{"formula": "cubic CaNiO2", "sg": "Fd-3m", "xc": "r²SCAN+U", "net magnetic moment [μB/atom]": 0.50}
{"formula": "In2TeSe", "sg": "P-6m2", "xc": "r²SCAN+rVV10", "net magnetic moment [μB/atom]": 0.00}
{"formula": "cubic LuFeNiH6", "sg": "F-43m", "xc": "DFT (r2SCAN)", "net magnetic moment [μB/atom]": 0.00}
{"formula": "tetragonal Rb2CdTiO4", "sg": "I-4", "xc": "DFT-LDA", "net magnetic moment [μB/atom]": 0.00}
{"formula": "β-Mg2P2O7", "sg": "C2/m", "xc": "r²SCAN+rVV10", "net magnetic moment [μB/atom]": 0.00}
{"formula": "PdAg4Zn4In", "sg": "P4mm", "xc": "DFT (r2SCAN)", "net magnetic moment [μB/atom]": 0.00}
{"formula": "tetragonal NaGaTe2", "sg": "I4/mcm", "xc": "r²SCAN+rVV10", "net magnetic moment [μB/atom]": 0.00}
{"formula": "tetragonal La2YGa", "sg": "P4/mmm", "xc": "r²SCAN+rVV10", "net magnetic moment [μB/atom]": 0.00}
{"formula": "NaBaPtH3", "sg": "P63/mmc", "xc": "DFT (r2SCAN)", "net magnetic moment [μB/atom]": 0.00}
{"formula": "rhombohedral CsF3", "sg": "R-3m", "xc": "DFT (r2SCAN)", "net magnetic moment [μB/atom]": 0.00}
{"formula": "monoclinic RbGaAl2Te5", "sg": "Cm", "xc": "r²SCAN+rVV10", "net magnetic moment [μB/atom]": 0.00}
{"formula": "hexagonal ZrBr2", "sg": "P6_3/mmc", "xc": "rev-vdW-DF2", "net magnetic moment [μB/atom]": 0.00}
{"formula": "CuGeSiP3", "sg": "Cc", "xc": "r²SCAN+rVV10", "net magnetic moment [μB/atom]": 0.00}
{"formula": "orthorhombic Li2FeO3", "sg": "Immm", "xc": "r²SCAN+U", "net magnetic moment [μB/atom]": 0.00}
{"formula": "tetragonal ordered Ga0.5Al0.5Te", "sg": "I4cm", "xc": "r²SCAN+D4", "net magnetic moment [μB/atom]": 0.00}
{"formula": "tetragonal PbAcTe", "sg": "I4/mmm", "xc": "DFT (r2SCAN)", "net magnetic moment [μB/atom]": 0.00}
{"formula": "monoclinic TlBiO2", "sg": "P2", "xc": "hybrid DFT (HSE06)", "net magnetic moment [μB/atom]": 0.00}
{"formula": "GeICl4", "sg": "P-1", "xc": "optB86b-vdW", "net magnetic moment [μB/atom]": 0.00}
{"formula": "Ca2Cu2Ga", "sg": "Immm", "xc": "DFT (r2SCAN)", "net magnetic moment [μB/atom]": 0.00}
{"formula": "triclinic NaCaIBr2", "sg": "P-1", "xc": "r²SCAN+rVV10", "net magnetic moment [μB/atom]": 0.00}
{"formula": "orthorhombic LiClO4", "sg": "Pnma", "xc": "hybrid DFT (HSE06)", "net magnetic moment [μB/atom]": 0.00}
{"formula": "triclinic ordered Hf0.5Zr0.5O2", "sg": "P-1", "xc": "DFT (r2SCAN)", "net magnetic moment [μB/atom]": 0.00}
{"formula": "NaGe2N3", "sg": "Imm2", "xc": "DFT (r2SCAN)", "net magnetic moment [μB/atom]": 0.00}
{"formula": "trigonal Ti4Tc2C5", "sg": "P-3m1", "xc": "DFT (r2SCAN)", "net magnetic moment [μB/atom]": 0.00}
{"formula": "tetragonal NbBeGa2", "sg": "I4/mmm", "xc": "DFT (r2SCAN)", "net magnetic moment [μB/atom]": 0.00}
{"formula": "tetragonal LuAgTe2", "sg": "P-42_1m", "xc": "r²SCAN+rVV10", "net magnetic moment [μB/atom]": 0.00}
{"formula": "CdBe3Te4", "sg": "I-42m", "xc": "vdW-DF3-opt2", "net magnetic moment [μB/atom]": 0.00}
{"formula": "tetragonal YScS2", "sg": "I4_1/amd", "xc": "DFT (PBEsol)", "net magnetic moment [μB/atom]": 0.00}
{"formula": "hexagonal MgRu6P4", "sg": "P-6m2", "xc": "r²SCAN+rVV10", "net magnetic moment [μB/atom]": 0.00}
{"formula": "orthorhombic TaO2Br", "sg": "Cmcm", "xc": "HSE06+D3", "net magnetic moment [μB/atom]": 0.00}
{"formula": "rhombohedral RbNbO3", "sg": "R3m", "xc": "r²SCAN+rVV10", "net magnetic moment [μB/atom]": 0.00}
{"formula": "hexagonal ordered Hg0.75Cd0.25", "sg": "P6_3/mmc", "xc": "r²SCAN+rVV10", "net magnetic moment [μB/atom]": 0.00}